the gas-phase dissociation CHF=CH → CHFC + H, parent molecule: 2-fluorovinyl radical
functional: CCSD(T)//ωB97X-D3(BJ)
remark: not checked against measurements
bond dissociation energy at 0 K: 4.00 eV

gaseous Mn(CO)2, name: dicarbonylmanganese
functional: ωB97M-V//ωB97X-D3(BJ)
remark: a ground state's spin is unsure; spin-contaminated
C 2p character of the excess-electron orbital in the relaxed anion: 64 %
O 2p character of the excess-electron orbital in the relaxed anion: 22 %
fraction of the excess-electron orbital not spanned by the occupied free-atom shells at the anion equilibrium geometry: 14 %
r_rms of the extra electron's orbital in the relaxed anion: 2.5 angstrom

Al2O3 film on the Ga-terminated GaSb(001) substrate, Sb atom (bonded to 3 Ga at 2.61 to 2.68 Å; 2.1 Å into the GaSb from the interface) in a stack
functional: HSE06 ΔSCF
remark: atoms' shifts narrowly missed their lab check; one small model of the interface
ΔE_B(Sb 3d) referenced to the average line position inside the GaSb: -0.52 eV

gas-phase reaction P(NMe2)3 + NH3 → P(NH2)(NMe2)2 + HNMe2
functional: PBE0-D3(BJ)
remark: not checked against measurements
reaction enthalpy change, ΔH_rxn (298 K): 9.5 kJ/mol
ΔrS(298 K, 1 bar): 23 J/(mol K)

4H-polytype SiC, (000-1) surface with bilayer steps, remaining dangling bonds terminated by H, reaction SiCl2(g) → SiCl2* (addition to dangling bonds; the Si atom bridges the two sites) at two neighbouring atoms of a step's edge (bare Si and bare Si), surface cell area 2.62 nm²
functional: rev-vdW-DF2//r2SCAN+rVV10
remark: not checked against measurements; a structure isn't fully relaxed; its electronic state is in doubt
ΔE_rxn from the separated reactants to the product: -3.25 eV

bare tantalum(110), butanethiol adsorbed, 1.23 nm² surface unit cell
functional: rev-vdW-DF2//r2SCAN+rVV10
remark: this method missed its lab check on desorption
energy of molecular adsorption, with negative values meaning bound: -1.77 eV

reaction in which H3PO4 cleaves the Ti–N bond of Ti(OH)3-NH2, a model fragment of an oxidised titanium nitride surface, in an aqueous medium, with 3 extra explicit water molecules and 1 M etchant, route where the new group first attaches to the metal
functional: PBE0-D3(BJ)/SMD//B3LYP-D4
remark: this method missed its lab check; the change with temperature is unreliable; the metal has fewer neighbors than in many solids, so may react far more easily than its film; the metal may hold too few waters; ωB97M-V's barriers on metals are below measured ones
log₁₀(k_TST/s⁻¹) per bond (80 °C, [etchant] = 1 M): 6.7
log₁₀(k_TST/s⁻¹) per bond (160 °C, [etchant] = 1 M): 8.1

alpha-aluminum(III) oxide [R-3c], aluminum-site hafnium (HfAl), neutral defect, S = 1/2, concentration 1 × 10²⁰ cm⁻³, directionally averaged
functional: r2SCAN + T-matrix and Boltzmann transport
remark: this method missed its lab check; leaves out scattering by the defect's spin or reorientation; may not be converged in the phonon mesh
phononic thermal conductivity k_ph at 200 K: 41.2 W/(m K)
phononic thermal conductivity k_ph at 400 K: 20.4 W/(m K)
phononic thermal conductivity k_ph at 600 K: 14.1 W/(m K)

monoclinic (P21/c) Hf0.5Zr0.5O2 with La on 6.25% and Sc on 6.25% of cation sites and compensating vacancies on 3.12% of O sites, stress-free, Hf14Zr14La2Sc2O62 SQS supercell, one configuration
functional: PBEsol
remark: not checked against measurements
shortest pseudocubic lattice parameter: 5.155 angstrom
pseudocubic lattice parameter b_pc, with a_pc ≤ b_pc ≤ c_pc: 5.205 angstrom
longest edge of the pseudocubic cell: 5.290 angstrom

amorphous Ga-Zn mixed oxide with a molar Ga-to-Zn ratio of 2:1, Zn atom (neighbours O at 1.90, 1.97, 1.98 and 2.01 Å; nearest metal Ga at 3.07 Å; 4.41 Å from the defect) at an O vacancy (charge +1; the missing O was bonded to 2 Ga and 1 Zn; nearest metals Ga at 1.6 Å, Zn at 2.0 Å, Ga at 2.5 Å, Zn at 2.9 Å and Ga at 3.1 Å)
functional: LAK on r2SCAN geometries
remark: not checked against measurements; a learned potential made the glass; the isotropic part lacks core polarization; this form is never the stable one in HSE06
Fermi contact term a_iso for ⁶⁷Zn: 12.6 MHz
⁶⁷Zn HFC tensor principal value of least magnitude: 12.0 MHz
intermediate-magnitude principal component of the zinc-67 hyperfine interaction: 12.3 MHz
largest-magnitude principal value of the ⁶⁷Zn hyperfine tensor: 13.6 MHz

supported Co_5 cluster on bare θ-TaN(0001), Ta-terminated, no reaction with the surface
functional: r2SCAN+rVV10
remark: this method missed its lab check; the slab's magnetism may be an artefact; its magnetic state differs between methods
energy of the heaped or upright form less the flat-lying form: 1.67 eV

amorphous Ta2O5 with 4.7 OH per 100 Å² of surface, reaction O-[C4H12NSi]* + HfCl4 → O-HfCl3* + [C4H12NSi]Cl at a full inhibitor layer of bis(dimethylamino)dimethylsilane (bound by SiMe2(NMe2)2 + H* → SiC4H12N* + C2H7N; 3.1 per nm²), 1.27 nm² surface unit cell, gas-phase pressure of 10 Pa
functional: transition-state theory on rev-vdW-DF2//r2SCAN+rVV10
remark: not checked against measurements; one patch of a glass that a learned potential made; the slab has a lower form; with estimated vibrations
log k (base 10, k in s⁻¹) for the surface reaction from the adsorbed state at 250 °C: -6.8

the gas-phase reaction SiCl(CH3)3 + Si(OSiH3)3 → Si(CH3)3 + SiCl(OSiH3)3, second reactant: a molecular model of an E′ centre, which is a threefold Si with an unpaired electron; surface modeled: silica
functional: r2SCAN-D4//ωB97X-D3(BJ)
remark: not checked against measurements
ΔH‡ (298 K, doublet path, vs. separated reactants): 51.4 kJ/mol

bond cleavage in gaseous MnCl3⁻ yielding MnCl2⁻ and a neutral Cl atom
functional: ωB97M-V//ωB97X-D3(BJ)
remark: not checked against measurements
fragmentation energy at 0 K: 4.73 eV

ThCr2Si2-type Ru2BaAs2, r²SCAN geometry
functional: HSE06
ballistic conductance per unit area across the (001) plane: 0.199 ×10¹⁵ S/m²
ballistic conductance per unit area across the (100) plane: 0.253 ×10¹⁵ S/m²
ballistic conductance per unit area across the (110) plane: 0.244 ×10¹⁵ S/m²
ballistic conductance per unit area across the (101) plane: 0.256 ×10¹⁵ S/m²
ballistic conductance per unit area across the (111) plane: 0.245 ×10¹⁵ S/m²

ZnO (P63mc) with Zr on 2.78% of the Zn sites (1.2×10²¹ cm⁻³), periodic array of neutral dopants, at the undoped r2SCAN lattice, no spin-orbit coupling
functional: LAK on r2SCAN geometries
remark: not checked against measurements
band velocity renormalization v/v_undoped at the Fermi surface (corrected for Brillouin-zone folding): 0.98
spectral weight of the band crossing E_F after unfolding: 96 %
Zr contribution to the band at the Fermi level: 1.3 %
pre-doping band weight on the replaced atom at E_F: 1.2 %

InGaZnO4 (amorphous, low density, 5.53 g/cm³), O atom (neighbours Ga at 1.82 Å (which has 3 O), Zn at 1.89 Å (4 O), Zn at 1.97 Å (4 O); 3.32 Å from the defect) at an O vacancy (charge +1; the missing O was bonded to 2 In and 1 Ga; nearest metals In at 2.0 Å, Ga at 2.0 Å, In at 2.7 Å, Ga at 2.9 Å and Zn at 3.3 Å)
functional: r2SCAN
remark: a learned potential made the glass; this form is never the stable one in HSE06
l = 0 component of the spin population in the atom's PAW augmentation sphere: 0.004 electrons
p-electron spin moment of the atom within its PAW sphere: 0.063 electrons

a-Si:H with 10 at.% H (H12Si108 model), reaction Si-Si + H2O → Si-OH + H-Si of one molecule with one Si-Si bond, reaction at one typical bond 2.34 Å long, with 4 Si around the attacked silicon and 4 Si around the outgoing one, whose remaining bonds lie 106°, 106° and 109° from the reacting bond
functional: r2SCAN on r2SCAN+rVV10 geometries
remark: the same calculation in r2SCAN+rVV10 missed its lab check on reaction energies; a learned potential made the glass; other bonds change too; some cells of the glass have a lower form
energy of reaction from the separated gas molecule and glass, negative when energetically favored: 1.65 eV

C2H5* dissociation to CH3CH* + H* at the (111) surface of nickel
functional: r2SCAN+rVV10//rev-vdW-DF2
remark: not checked against measurements
reaction energy relative to isolated adsorbed species, without coadsorbate interactions: -0.15 eV

gaseous InBr3(C2H4), name: tribromo(ethylene)indium
functional: ωB97M-V//ωB97X-D3(BJ)
remark: not checked against measurements
vertical ionization energy: 10.38 eV
adiabatic ionization energy (AIE): 9.56 eV
EA_vert: 0.63 eV
AEA: 1.97 eV
first VDE of the corresponding monoanion: 3.22 eV

added chlorine atom in amorphous Ti37Al27C36, most stable site in one supercell, with Ti atoms at 2.45, 2.48 and 2.57 Å
functional: r2SCAN
remark: a most stable site has a host atom moved to another place, and a lower one may have been missed; a learned potential made the glass
Cl vib. freq. (lowest of 3, fixed host): 177 1/cm
second-highest of the three vibrational frequencies of Cl in the frozen host: 238 1/cm
ν_max of the three Cl modes (host fixed): 249 1/cm

Si36O75H6 model of amorphous SiO2 with a 1:6 OH-to-Si ratio, one HF molecule, at the top of the barrier for crossing a ring of 9 Si and 9 O at one periodic cell's bottleneck, centred 2.63 Å from the nearest atom of the undisturbed structure, closest gas–glass contact H–O 1.72 Å
functional: r2SCAN+rVV10
remark: the glass is a bond-switching model; a lower path may be missing
QTAIM charge of the molecule: -0.03 e
separation of the bonded atoms in the molecule: 0.946 angstrom
max. atomic displ. (host atoms): 0.89 angstrom
energy cost of deforming the glass: 0.09 eV

vacancy-compensated Fe-doped Pca2₁ ZrO2, Fe on 6.25% of cation sites and vacancies on 1.56% of O sites, zero external stress, one Zr30Fe2O63 SQS supercell, one domain, index 1 for the long axis and 3 for the polar axis, pointing along P relative to fluorite
functional: r2SCAN+rVV10
remark: not checked against measurements
elastic stiffness constant C11: 345 GPa
elastic stiffness constant C22: 377 GPa
elastic stiffness constant C33: 380 GPa
elastic stiffness constant C23: 129 GPa
elastic stiffness constant C13: 107 GPa
elastic stiffness constant C12: 139 GPa

TiC (titanium(IV) carbide) [Fm-3m], platinum interstitial (Pt_i)
functional: r2SCAN
remark: not checked against measurements; it pushes an atom of C off its site
dissolution energy of Pt, referenced to bulk Pt: 6.93 eV